Sn replacing vanadium ($\mathrm{Sn_{V}}$) in V$_2$PdAuS$_4$ in P$\bar{3}$m1, no. 164 (1/8 substitution) was studied in DFT-PBEsol, where its density of states N(E) averaged over approximately E$_F$ ± 0.4 eV equals 0.441 states/eV per atom, its spin polarisation near the Fermi level equals -3.98 %, its total magnetization of the cell equals 1.496 μ_B and its largest single-site spin moment (m$_{max}$) equals 0.422 μ_B. Within TM, Ir replacing Hf ($\mathrm{Ir_{Hf}}$) in Hf$_2$Ge in I4/mcm, no. 140 (1/16 substitution) is found to have a density of states N(E) averaged over approximately E$_F$ ± 0.4 eV of 0.510 states/eV per atom. Ge substituting for As in AsP in P21/m (1 in 16) was studied in MACE-MPA-0 (machine-learned potential) (remark: doubtful: it includes the strain energy of another functional's geometry), where its ΔE$_{sub}$ equals 0.29 eV. BaCaZnAs2 in Cmc21 was studied in TM (remark: doubtful: it includes the strain energy of another functional's geometry), where its formation energy equals -1.02 eV per atom. Within DFT-HSE06, the (1 0 0) surface plane of Y$_2$NBi in P4/nmm, no. 129 (slab thickness = 9.0 Å) is found to have an electron affinity of 2.71 eV. CsNa$_2$TaS$_4$ in I$\bar{4}$2m, no. 121 was studied in DFT (LDA) (remark: doubtful), where its m$_h$* (harmonic average over directions) equals 2.175 m0. Within PET-MAD-S 1.6 (machine-learned potential), In$_2$TeS in Pmn2$_1$, no. 31 (remark: doubtful: it relaxed to a cell whose proportions differ from the given one's by over 8%) is found to have a volume of 29.4 Å³ per atom. Sr replacing Ba ($\mathrm{Sr_{Ba}}$) in BaCa$_3$Ir in R$\bar{3}$m, no. 166 (1/7 substitution) was studied in DFT-PBEsol, where its ΔE$_{sub}$ equals 0.01 eV. The (010) surface of Ag4Al3 in Cm (7.4 Å film) was studied in mBEEF (remark: doubtful: it includes the strain energy of another functional's geometry), where its E$_{surf}$ equals 0.90 J/m2. Within r2SCAN+D4, Bi2Sb2SeTe5 in P2/m is found to have a m$_h$* (harmonic average over directions) of 0.144 m0, a median optical excitation energy of 2.110 eV and an enthalpy of mixing ΔH$_{mix}$ from the P2/m end members Sb$_4$SeTe$_5$ and Bi$_4$SeTe$_5$ of 4.921 meV atom⁻¹. Within PET-OMat-S (machine-learned potential), Cu replacing Ag ($\mathrm{Cu_{Ag}}$) in Pd$_5$Au$_2$Ag in Pbam, no. 55 (1/4 substitution) is found to have a ΔE$_{sub}$ of -0.03 eV. Within DFT-HSE06, Cd$_8$TeSe$_4$S$_3$ in Cm, no. 8 is found to have a volume of 28.4 Å³ per atom. Within DFT-r2SCAN, the (0 1 0) surface plane of Ag$_2$Se in Pnma, no. 62 (slab thickness = 7.2 Å) is found to have a valence band maximum below the vacuum level of 5.03 eV. The (100) surface of Na2UO4 in Pbam (11.4 Å film) was studied in DFT-HSE06, where its E$_{surf}$ equals 0.52 J/m2. Ga replacing In ($\mathrm{Ga_{In}}$) in InAl$_2$C in P6$_3$/mmc, no. 194 (1/8 substitution) was studied in WC, where its density of states N(E) averaged over approximately E$_F$ ± 0.4 eV equals 0.178 states/eV per atom. Within v2-sregTM, the (1 1 0) surface plane of Ta$_3$Nb$_5$ in P4/mmm, no. 123 (slab thickness = 11.6 Å) is found to have a WF of 4.71 eV. Within vdW-DF3-opt1, Br replacing B ($\mathrm{Br_{B}}$) in hexagonal TaB$_2$ (1/16 substitution) (remark: doubtful: it includes the strain energy of another functional's geometry) is found to have a ΔE$_{sub}$ of 8.40 eV. A sheet of WO$_2$F$_2$ was studied in rVV10+SOC, where its calculated bandgap equals 0.00 eV. Within r2SCAN+SOC, NbWPd$_2$Si$_2$ in P2$_1$/m, no. 11 is found to have a density of states N(E) averaged over approximately E$_F$ ± 0.4 eV of 0.437 states/eV per atom. The (1 0 0) surface plane of Ta$_5$Au in Cmmm, no. 65 (slab thickness = 3.4 Å) was studied in HISS, where its WF equals 3.74 eV. The (010) surface of CeCoC2 in Cc (13.0 Å film) was studied in DFT-r2SCAN, where its E$_{surf}$ equals 1.45 J/m2. A sheet of TiSe$_2$ in P6$_3$/mmc, no. 194 (1 ML) was studied in r2SCAN+D3(BJ), where its cleavage energy E$_{cl}$ equals 0.12 J/m2. Within DFT-r2SCAN, a neutral As-on-Al antisite defect ($\mathrm{As_{Al}}$) (site 2 of 2) in Al$_4$AsSb$_3$ in I$\bar{4}$2m, no. 121 (vs. pure elements, 32 atoms/cell) is found to have a ΔE$_f$ of 1.86 eV. Within PBEsol+DMFT, Sr$_4$CrMoO$_8$ in Cmmm, no. 65 is found to have a calculated bandgap of 0.00 eV.